Computed values

Within r2SCAN+rVV10, dicarbonyl(methylcyclopentadienyl)(nitrosyl)molybdenum adsorbed on a full inhibitor layer of butanethiol (bound by BuSH → C4H9S* + ½ H2; 5.6 per nm²) on bare TiN(100) (1.78 nm² cell) (remark: the reference layer relaxed to a lower form) is found to have a shortest distance from the molecule's H to an inhibitor's H of 2.14 Å, a height of the precursor's Mo above the undisturbed layer's top heavy atom of 3.9 Å and a net Bader charge of the adsorbed molecule of -0.01 e.

Within r2SCAN+rVV10, tetrakis(dimethylamido)hafnium adsorbed on a full inhibitor layer of octylphosphonic acid (bound by OctPO3H2 → PC8H18O3* + ½ H2; 5.4 per nm²), less one molecule per cell, on clean Cu(111) (surface cell area 1.48 nm²) (remark: the reference layer relaxed to a lower form) is found to have a shortest distance from the molecule's H to an inhibitor's H of 2.26 Å, a height of the precursor's Hf above the undisturbed layer's top heavy atom of 3.6 Å and a net Bader charge of the adsorbed molecule of 0.01 e.

Within r2SCAN+rVV10, (1,3-cyclohexadiene)(methylcyclopentadienyl)iridium adsorbed on a full inhibitor layer of (dimethylamino)trimethylsilane (bound by SiMe3(NMe2) + H* → SiC3H9* + C2H7N; 2.8 per nm²), less one molecule per cell, on amorphous SiO2 with 4.1×10¹⁴ OH/cm² (surface cell area 1.45 nm²) (remark: one patch of a glass that a learned potential made; the slab has a lower form) is found to have a shortest distance from the molecule's H to an inhibitor's H of 2.19 Å, a height of the precursor's Ir above the undisturbed layer's top heavy atom of 1.0 Å and a net Bader charge of the adsorbed molecule of 0.01 e.

Within r2SCAN+rVV10, bis(ethylcyclopentadienyl)ruthenium adsorbed on a full inhibitor layer of butyltrihydroxysilane (bound by Si(nBu)(OH)3 → SiC4H11O3* + ½ H2; 5.1 per nm²), less one molecule per cell, on clean Ru(0001) (surface cell area 1.57 nm²) (remark: the reference layer relaxed to a lower form) is found to have a shortest distance from the molecule's H to an inhibitor's H of 2.20 Å, a height of the precursor's Ru above the undisturbed layer's top heavy atom of 2.5 Å and a net Bader charge of the adsorbed molecule of 0.01 e.